DFT results

- LaRuSi (P4/nmm), r2SCAN structure: r²SCAN + Boltzmann transport with a constant relaxation time (remark: this method missed its lab check on Hall coefficients for a constant mean free path; a component's sign depends on the scattering that is assumed) initial slope dρ_H/dB of the ordinary Hall resistivity for B ∥ a at 295 K (negative if electron-like) -1.04 ×10⁻¹⁰ m³/C, normal Hall coefficient at 295 K in a weak magnetic field parallel to c (negative for n-type conduction) 2.27 ×10⁻¹⁰ m³/C, direction-averaged ordinary low-field Hall coefficient RH at 295 K (negative for electrons) 0.065 ×10⁻¹⁰ m³/C
- hexagonal CSb3Zr5 (P63/mcm), after r2SCAN structural relaxation: LAK + Boltzmann transport with a constant mean free path (remark: the same calculation in r2SCAN missed its lab check) initial slope dρ_H/dB of the ordinary Hall resistivity for B ∥ a at 295 K (negative if electron-like) -5.79 ×10⁻¹⁰ m³/C, normal Hall coefficient at 295 K in a weak magnetic field parallel to c (negative for n-type conduction) -13.3 ×10⁻¹⁰ m³/C, direction-averaged ordinary low-field Hall coefficient RH at 295 K (negative for electrons) -8.30 ×10⁻¹⁰ m³/C
- Hf3Al3C5 (P63/mmc), r2SCAN structure: PBEsol + Boltzmann transport with a constant mean free path (remark: the same calculation in r2SCAN missed its lab check; so anisotropic that a polycrystal's value can lie far from the mean; numerically unsure, as it hardly conducts in one direction) initial slope dρ_H/dB of the ordinary Hall resistivity for B ∥ a at 295 K (negative if electron-like) -4.18 ×10⁻¹⁰ m³/C, normal Hall coefficient at 295 K in a weak magnetic field parallel to c (negative for n-type conduction) -6.16 ×10⁻¹⁰ m³/C, direction-averaged ordinary low-field Hall coefficient RH at 295 K (negative for electrons) -4.84 ×10⁻¹⁰ m³/C
- Ca3Pd (Pnma), r2SCAN structure, axes c < a < b: r²SCAN + Boltzmann transport with a constant relaxation time (remark: this method missed its lab check on Hall coefficients for a constant mean free path; the mean Hall coefficient's sign depends on the scattering that is assumed) initial slope dρ_H/dB of the ordinary Hall resistivity for B ∥ a at 295 K (negative if electron-like) -2.78 ×10⁻¹⁰ m³/C, ordinary RH (B ∥ b, B → 0, 295 K) -2.27 ×10⁻¹⁰ m³/C, normal Hall coefficient at 295 K in a weak magnetic field parallel to c (negative for n-type conduction) 4.17 ×10⁻¹⁰ m³/C, direction-averaged ordinary low-field Hall coefficient RH at 295 K (negative for electrons) -0.294 ×10⁻¹⁰ m³/C
- tetragonal Zr2Au intermetallic (I4/mmm), after r2SCAN structural relaxation: r²SCAN + Boltzmann transport with a constant mean free path (remark: this method missed its lab check; the lattice has imaginary phonons at 295 K in one or more functionals) initial slope dρ_H/dB of the ordinary Hall resistivity for B ∥ a at 295 K (negative if electron-like) 4.98 ×10⁻¹⁰ m³/C, normal Hall coefficient at 295 K in a weak magnetic field parallel to c (negative for n-type conduction) 0.807 ×10⁻¹⁰ m³/C, direction-averaged ordinary low-field Hall coefficient RH at 295 K (negative for electrons) 3.59 ×10⁻¹⁰ m³/C
- orthorhombic ScNiSn intermetallic (Pnma), crystal structure from r2SCAN, cell edges b, a, c in order of increasing length: r²SCAN + spin-orbit coupling + Boltzmann transport with a constant relaxation time (remark: the same calculation in r2SCAN missed its lab check on Hall coefficients for a constant mean free path; so anisotropic that a polycrystal's value can lie far from the mean) initial slope dρ_H/dB of the ordinary Hall resistivity for B ∥ a at 295 K (negative if electron-like) 7.55 ×10⁻¹⁰ m³/C, ordinary RH (B ∥ b, B → 0, 295 K) 1.04 ×10⁻¹⁰ m³/C, normal Hall coefficient at 295 K in a weak magnetic field parallel to c (negative for n-type conduction) 2.29 ×10⁻¹⁰ m³/C, direction-averaged ordinary low-field Hall coefficient RH at 295 K (negative for electrons) 3.63 ×10⁻¹⁰ m³/C
- Pt2Mo-type Ni2V, axes labelled in order of increasing length, a to c: r²SCAN + Boltzmann transport with electron-phonon scattering (remark: this method missed its lab check on Hall coefficients for a constant mean free path; so anisotropic that a polycrystal's value can lie far from the mean) initial slope dρ_H/dB of the ordinary Hall resistivity for B ∥ a at 295 K (negative if electron-like) 1.39 ×10⁻¹⁰ m³/C, ordinary RH (B ∥ b, B → 0, 295 K) 0.715 ×10⁻¹⁰ m³/C, normal Hall coefficient at 295 K in a weak magnetic field parallel to c (negative for n-type conduction) 1.85 ×10⁻¹⁰ m³/C, direction-averaged ordinary low-field Hall coefficient RH at 295 K (negative for electrons) 1.32 ×10⁻¹⁰ m³/C, 295 K Hall mobility calculated from directional means (phonon scattering only) 9.1 cm²/Vs
- L10 HgPt: RPBE + Boltzmann transport with electron-phonon scattering (remark: the same calculation in r2SCAN missed its lab check on Hall coefficients for a constant mean free path) initial slope dρ_H/dB of the ordinary Hall resistivity for B ∥ a at 295 K (negative if electron-like) -0.826 ×10⁻¹⁰ m³/C, normal Hall coefficient at 295 K in a weak magnetic field parallel to c (negative for n-type conduction) 0.566 ×10⁻¹⁰ m³/C, direction-averaged ordinary low-field Hall coefficient RH at 295 K (negative for electrons) -0.362 ×10⁻¹⁰ m³/C, 295 K Hall mobility calculated from directional means (phonon scattering only) 6.5 cm²/Vs
- ZrRhGe (Pnma), r2SCAN structure, axes b < a < c: LAK + Boltzmann transport with a constant relaxation time (remark: the same calculation in r2SCAN missed its lab check on Hall coefficients for a constant mean free path) initial slope dρ_H/dB of the ordinary Hall resistivity for B ∥ a at 295 K (negative if electron-like) -0.758 ×10⁻¹⁰ m³/C, ordinary RH (B ∥ b, B → 0, 295 K) 2.29 ×10⁻¹⁰ m³/C, normal Hall coefficient at 295 K in a weak magnetic field parallel to c (negative for n-type conduction) 1.44 ×10⁻¹⁰ m³/C, direction-averaged ordinary low-field Hall coefficient RH at 295 K (negative for electrons) 0.993 ×10⁻¹⁰ m³/C
- hexagonal B3BrLa2 (P-6m2), after r2SCAN structural relaxation: r²SCAN + Boltzmann transport with a constant mean free path (remark: this method missed its lab check; the mean Hall coefficient's sign depends on the scattering that is assumed; the bands' parts of the mean Hall coefficient nearly cancel, so unequal scattering could change even its sign) initial slope dρ_H/dB of the ordinary Hall resistivity for B ∥ a at 295 K (negative if electron-like) -8.33 ×10⁻¹⁰ m³/C, normal Hall coefficient at 295 K in a weak magnetic field parallel to c (negative for n-type conduction) 1.48 ×10⁻¹⁰ m³/C, direction-averaged ordinary low-field Hall coefficient RH at 295 K (negative for electrons) -5.06 ×10⁻¹⁰ m³/C
- hexagonal zirconium indium nitride (Zr2InN) (P63/mmc), after r2SCAN structural relaxation: HSE06 + Boltzmann transport with a constant relaxation time (remark: the same calculation in r2SCAN missed its lab check on Hall coefficients for a constant mean free path) initial slope dρ_H/dB of the ordinary Hall resistivity for B ∥ a at 295 K (negative if electron-like) -6.64 ×10⁻¹⁰ m³/C, normal Hall coefficient at 295 K in a weak magnetic field parallel to c (negative for n-type conduction) -5.61 ×10⁻¹⁰ m³/C, direction-averaged ordinary low-field Hall coefficient RH at 295 K (negative for electrons) -6.29 ×10⁻¹⁰ m³/C
- tetragonal hafnium silicon selenide (P4/nmm), after r2SCAN structural relaxation: HSE06 + Boltzmann transport with a constant mean free path (remark: the same calculation in r2SCAN missed its lab check; so anisotropic that a polycrystal's value can lie far from the mean) initial slope dρ_H/dB of the ordinary Hall resistivity for B ∥ a at 295 K (negative if electron-like) -28.2 ×10⁻¹⁰ m³/C, normal Hall coefficient at 295 K in a weak magnetic field parallel to c (negative for n-type conduction) 1.62 ×10⁻¹⁰ m³/C, direction-averaged ordinary low-field Hall coefficient RH at 295 K (negative for electrons) -18.3 ×10⁻¹⁰ m³/C
- orthorhombic calcium aluminum germanide (Ca3Al2Ge2) (Immm), relaxed using the r2SCAN functional, a the shortest axis and c the longest: HSE06 + Boltzmann transport with a constant relaxation time (remark: the same calculation in r2SCAN missed its lab check on Hall coefficients for a constant mean free path; a component's sign depends on the scattering that is assumed; so anisotropic that a polycrystal's value can lie far from the mean) initial slope dρ_H/dB of the ordinary Hall resistivity for B ∥ a at 295 K (negative if electron-like) 2.10 ×10⁻¹⁰ m³/C, ordinary RH (B ∥ b, B → 0, 295 K) -0.865 ×10⁻¹⁰ m³/C, normal Hall coefficient at 295 K in a weak magnetic field parallel to c (negative for n-type conduction) 4.38 ×10⁻¹⁰ m³/C, direction-averaged ordinary low-field Hall coefficient RH at 295 K (negative for electrons) 1.87 ×10⁻¹⁰ m³/C
- cubic cesium mercury bromide (CsHgBr3) (Pm-3m), after r2SCAN structural relaxation: HSE06 + Boltzmann transport with a constant relaxation time (remark: the same calculation in r2SCAN missed its lab check on Hall coefficients for a constant mean free path; without dispersion, so weakly bound layers or chains may lie too far apart; its Fermi surface is small, so slight doping could change this greatly; the mean Hall coefficient's sign depends on the scattering that is assumed) ordinary low-field Hall coefficient RH at 295 K (negative for electrons) -503 ×10⁻¹⁰ m³/C
- monoclinic Mo2S2Sb (P21/m), crystal structure from r2SCAN, cell edges b, a, c in order of increasing length: LAK + Boltzmann transport with a constant mean free path (remark: the same calculation in r2SCAN missed its lab check; so anisotropic that a polycrystal's value can lie far from the mean) direction-averaged ordinary low-field Hall coefficient RH at 295 K (negative for electrons) 4.34 ×10⁻¹⁰ m³/C
- beta-magnesium silver antimonide, after r2SCAN structural relaxation: r²SCAN + Boltzmann transport with a constant mean free path (remark: this method missed its lab check; the bands' parts of the mean Hall coefficient nearly cancel, so unequal scattering could change even its sign) initial slope dρ_H/dB of the ordinary Hall resistivity for B ∥ a at 295 K (negative if electron-like) 13.5 ×10⁻¹⁰ m³/C, normal Hall coefficient at 295 K in a weak magnetic field parallel to c (negative for n-type conduction) 4.78 ×10⁻¹⁰ m³/C, direction-averaged ordinary low-field Hall coefficient RH at 295 K (negative for electrons) 10.6 ×10⁻¹⁰ m³/C